crystal, space group, theory, result
NaCr2RhO8, C2/m, r2SCAN, average volume of sodium atoms by Bader partitioning 8.6 Å3; average volume of chromium atoms by Bader partitioning 7.4 Å3; average volume of rhodium atoms by Bader partitioning 11.1 Å3; average volume of oxygen atoms by Bader partitioning 15.4 Å3
Mn2Os(CN)6, P-31m, r2SCAN, average volume of manganese atoms by Bader partitioning 10.5 Å3; average volume of osmium atoms by Bader partitioning 14.1 Å3; average volume of carbon atoms by Bader partitioning 10.8 Å3; average volume of nitrogen atoms by Bader partitioning 18.1 Å3
Rb2MnSnS4, I-4, r2SCAN+rVV10, average volume of rubidium atoms by Bader partitioning 28.2 Å3; average volume of manganese atoms by Bader partitioning 15.1 Å3; average volume of tin atoms by Bader partitioning 18.8 Å3; average volume of sulfur atoms by Bader partitioning 34.3 Å3
Y3CmS6, P21/m, r2SCAN, average volume of yttrium atoms by Bader partitioning 14.5 Å3; mean atomic basin volume of curium from Bader analysis 19.4 Å3; average volume of sulfur atoms by Bader partitioning 28.8 Å3
TlCu(SeO4)(OH), P21/m, r2SCAN+U, average volume of thallium atoms by Bader partitioning 29.8 Å3; average volume of copper atoms by Bader partitioning 9.4 Å3; average volume of hydrogen atoms by Bader partitioning 1.9 Å3; average volume of selenium atoms by Bader partitioning 8.2 Å3; average volume of oxygen atoms by Bader partitioning 14.8 Å3
PbGaNbO5, C2/c, r2SCAN, average volume of lead atoms by Bader partitioning 21.2 Å3; average volume of gallium atoms by Bader partitioning 8.9 Å3; average volume of niobium atoms by Bader partitioning 8.9 Å3; average volume of oxygen atoms by Bader partitioning 14.4 Å3
Ba3Rh2WO9, P63/mmc, r2SCAN, average volume of barium atoms by Bader partitioning 21.6 Å3; average volume of rhodium atoms by Bader partitioning 11.5 Å3; average volume of tungsten atoms by Bader partitioning 8.6 Å3; average volume of oxygen atoms by Bader partitioning 11.9 Å3
C28H32NiP2S2, P-1, r2SCAN+rVV10, average volume of nickel atoms by Bader partitioning 14.4 Å3; average volume of carbon atoms by Bader partitioning 11.7 Å3; average volume of phosphorus atoms by Bader partitioning 10.4 Å3; average volume of hydrogen atoms by Bader partitioning 6.6 Å3; average volume of sulfur atoms by Bader partitioning 25.2 Å3
Zr4GeC2Sb, P-6m2, r2SCAN, average volume of zirconium atoms by Bader partitioning 13.7 Å3; average volume of germanium atoms by Bader partitioning 25.0 Å3; average volume of carbon atoms by Bader partitioning 15.1 Å3; average volume of antimony atoms by Bader partitioning 28.1 Å3
Rb2Cu(H2P2O7)2·2H2O, P-1, r2SCAN+U, average volume of rubidium atoms by Bader partitioning 27.0 Å3; average volume of copper atoms by Bader partitioning 9.2 Å3; average volume of hydrogen atoms by Bader partitioning 1.6 Å3; average volume of phosphorus atoms by Bader partitioning 2.9 Å3; average volume of oxygen atoms by Bader partitioning 17.4 Å3
NaTl2U3Se8, R3m, r2SCAN+rVV10, average volume of sodium atoms by Bader partitioning 11.8 Å3; average volume of thallium atoms by Bader partitioning 34.9 Å3; average volume of uranium atoms by Bader partitioning 20.8 Å3; average volume of selenium atoms by Bader partitioning 38.7 Å3
MoIr2Zn, P4/mmm, r2SCAN, average volume of molybdenum atoms by Bader partitioning 12.1 Å3; average volume of iridium atoms by Bader partitioning 17.3 Å3; average volume of zinc atoms by Bader partitioning 10.2 Å3
K2LiCrCl6, P-3m1, r2SCAN+U+rVV10, average volume of potassium atoms by Bader partitioning 22.1 Å3; average volume of lithium atoms by Bader partitioning 3.3 Å3; average volume of chromium atoms by Bader partitioning 8.9 Å3; average volume of chlorine atoms by Bader partitioning 29.9 Å3
CsVAt3, P63/mmc, r2SCAN+rVV10, average volume of cesium atoms by Bader partitioning 40.9 Å3; average volume of vanadium atoms by Bader partitioning 13.9 Å3; average volume of astatine atoms by Bader partitioning 50.3 Å3
PtRhS4, C2/m, r2SCAN+rVV10, average volume of platinum atoms by Bader partitioning 15.8 Å3; average volume of rhodium atoms by Bader partitioning 13.9 Å3; average volume of sulfur atoms by Bader partitioning 18.4 Å3
Hf6Fe2N, P21/c, r2SCAN, average volume of hafnium atoms by Bader partitioning 17.0 Å3; average volume of iron atoms by Bader partitioning 21.8 Å3; average volume of nitrogen atoms by Bader partitioning 11.7 Å3
PuRh3C, Pm-3m, r2SCAN, average volume of plutonium atoms by Bader partitioning 17.9 Å3; average volume of rhodium atoms by Bader partitioning 15.9 Å3; average volume of carbon atoms by Bader partitioning 7.9 Å3
Ta3AsS3, P63/m, r2SCAN, average volume of tantalum atoms by Bader partitioning 13.5 Å3; average volume of arsenic atoms by Bader partitioning 20.1 Å3; average volume of sulfur atoms by Bader partitioning 23.8 Å3
Gd2AlSiI2, P3m1, r2SCAN+rVV10, average volume of gadolinium atoms by Bader partitioning 19.1 Å3; average volume of aluminum atoms by Bader partitioning 13.6 Å3; average volume of silicon atoms by Bader partitioning 31.2 Å3; average volume of iodine atoms by Bader partitioning 44.7 Å3
Zr10MoBi5, I422, r2SCAN, average volume of zirconium atoms by Bader partitioning 18.6 Å3; average volume of molybdenum atoms by Bader partitioning 25.5 Å3; average volume of bismuth atoms by Bader partitioning 31.5 Å3
RbTbSe2, R-3m, r2SCAN+rVV10, average volume of rubidium atoms by Bader partitioning 28.1 Å3; average volume of terbium atoms by Bader partitioning 17.1 Å3; average volume of selenium atoms by Bader partitioning 37.9 Å3
K2Zn2TeO6, C2/m, r2SCAN, average volume of potassium atoms by Bader partitioning 18.2 Å3; average volume of zinc atoms by Bader partitioning 9.3 Å3; average volume of tellurium atoms by Bader partitioning 8.7 Å3; average volume of oxygen atoms by Bader partitioning 14.4 Å3
MoNi5Pt6, Cmmm, r2SCAN, average volume of molybdenum atoms by Bader partitioning 11.8 Å3; average volume of nickel atoms by Bader partitioning 10.2 Å3; average volume of platinum atoms by Bader partitioning 16.4 Å3
VRuRhGa, F-43m, r2SCAN, average volume of vanadium atoms by Bader partitioning 9.2 Å3; average volume of ruthenium atoms by Bader partitioning 16.8 Å3; average volume of rhodium atoms by Bader partitioning 16.7 Å3; average volume of gallium atoms by Bader partitioning 11.2 Å3